Calculated properties

r2SCAN+rVV10 with HSE06 band edges predicts that a bilayer with WTe2 on top of MoSe2 has a conduction band offset ΔE_c (positive if lower in MoSe2) of 0.171 eV. r2SCAN+rVV10 with HSE06 band edges predicts that a bilayer with MoSSe on top of MoSeTe has a conduction band offset ΔE_c (positive if lower in MoSeTe) of -0.200 eV. r2SCAN+rVV10 with HSE06 band edges predicts that Mo0.25W0.75S2 on WSeS has a conduction band offset ΔE_c (positive if lower in WSeS) of 0.096 eV. r2SCAN+rVV10 with HSE06 band edges gives a bilayer with WTe2 on top of SnS a conduction band offset ΔE_c (positive if lower in SnS) of -0.681 eV. r2SCAN+rVV10 with HSE06 band edges predicts that HfSeS on MoTe2 has a conduction band offset ΔE_c (positive if lower in MoTe2) of -0.936 eV. r2SCAN+rVV10 with HSE06 band edges predicts that a bilayer with Sb2Te3 on top of BiOI has a conduction band offset ΔE_c (positive if lower in BiOI) of 0.356 eV. r2SCAN+rVV10 with HSE06 band edges gives a bilayer with WSeTe on top of WSi2N4 a conduction band offset ΔE_c (positive if lower in WSi2N4) of -0.142 eV. r2SCAN+rVV10 with HSE06 band edges predicts that a bilayer with WSeTe on top of WSe2 has a conduction band offset ΔE_c (positive if lower in WSe2) of 0.312 eV. r2SCAN+rVV10 with HSE06 band edges predicts that a bilayer with SnSe2 on top of HfSe3 has a conduction band offset ΔE_c (positive if lower in HfSe3) of -0.361 eV. r2SCAN+rVV10 with HSE06 band edges predicts that GaSe on MoSeS has a conduction band offset ΔE_c (positive if lower in MoSeS) of 0.986 eV. r2SCAN+rVV10 with HSE06 band edges gives a bilayer with Sb2Te3 on top of SbI3 a conduction band offset ΔE_c (positive if lower in SbI3) of -0.449 eV. r2SCAN+rVV10 with HSE06 band edges predicts that a bilayer with phosphorene on top of PbFI has a conduction band offset ΔE_c (positive if lower in PbFI) of 0.367 eV. r2SCAN+rVV10 with HSE06 band edges predicts that a bilayer with PtTe2 on top of W0.25Mo0.75Se2 has a conduction band offset ΔE_c (positive if lower in W0.25Mo0.75Se2) of -0.155 eV. r2SCAN+rVV10 with HSE06 band edges gives a bilayer with W0.5Mo0.5Se2 on top of PtSSe a conduction band offset ΔE_c (positive if lower in PtSSe) of 0.189 eV. r2SCAN+rVV10 with HSE06 band edges predicts that HfS2 on MoO3 (remark: unreliable, as it has next to no gap) has a conduction band offset ΔE_c (positive if lower in MoO3) of 1.454 eV. r2SCAN+rVV10 with HSE06 band edges predicts that a bilayer with PtSSe on top of MoS2 has a conduction band offset ΔE_c (positive if lower in MoS2) of 0.247 eV. r2SCAN+rVV10 with HSE06 band edges predicts that GaS on ZrS3 has a conduction band offset ΔE_c (positive if lower in ZrS3) of 1.083 eV. r2SCAN+rVV10 with HSE06 band edges gives a bilayer with PtSe2 on top of PtTeS a conduction band offset ΔE_c (positive if lower in PtTeS) of 0.955 eV. r2SCAN+rVV10 with HSE06 band edges predicts that a bilayer with Sb2Te2Se on top of PtSTe has a conduction band offset ΔE_c (positive if lower in PtSTe) of -0.608 eV. r2SCAN+rVV10 with HSE06 band edges predicts that a bilayer with MoSi2N4 on top of HfNI has a conduction band offset ΔE_c (positive if lower in HfNI) of 0.243 eV. r2SCAN+rVV10 with HSE06 band edges predicts that a bilayer with HfS2 on top of WSTe (remark: unreliable, as it has next to no gap) has a conduction band offset ΔE_c (positive if lower in WSTe) of -1.332 eV. r2SCAN+rVV10 with HSE06 band edges predicts that MoO3 on ZrSSe (remark: unreliable, as it has next to no gap) has a conduction band offset ΔE_c (positive if lower in ZrSSe) of -0.852 eV. r2SCAN+rVV10 with HSE06 band edges predicts that a bilayer with PtO2 on top of SnSe2 has a conduction band offset ΔE_c (positive if lower in SnSe2) of 0.404 eV. r2SCAN+rVV10 with HSE06 band edges predicts that a bilayer with PdS2 on top of MoSeS has a conduction band offset ΔE_c (positive if lower in MoSeS) of 0.333 eV. r2SCAN+rVV10 with HSE06 band edges predicts that a bilayer with PtSTe on top of MoSSe has a conduction band offset ΔE_c (positive if lower in MoSSe) of -0.132 eV. r2SCAN+rVV10 with HSE06 band edges gives a bilayer with WSeS on top of MoSe2 a conduction band offset ΔE_c (positive if lower in MoSe2) of -0.155 eV. r2SCAN+rVV10 with HSE06 band edges predicts that a bilayer with ZrNBr on top of WS2 has a conduction band offset ΔE_c (positive if lower in WS2) of -0.620 eV. r2SCAN+rVV10 with HSE06 band edges gives Mo0.75W0.25S2 on MoTeSe a conduction band offset ΔE_c (positive if lower in MoTeSe) of 0.080 eV. r2SCAN+rVV10 with HSE06 band edges predicts that a bilayer with ZrSe2 on top of MoSe2 has a conduction band offset ΔE_c (positive if lower in MoSe2) of -1.053 eV. r2SCAN+rVV10 with HSE06 band edges predicts that a bilayer with PbFI on top of TiNBr has a conduction band offset ΔE_c (positive if lower in TiNBr) of 1.200 eV. r2SCAN+rVV10 with HSE06 band edges gives a bilayer with W0.75Mo0.25Se2 on top of MoSeTe a conduction band offset ΔE_c (positive if lower in MoSeTe) of -0.171 eV. r2SCAN+rVV10 with HSE06 band edges gives a bilayer with HfS2 on top of TiNBr a conduction band offset ΔE_c (positive if lower in TiNBr) of 0.466 eV.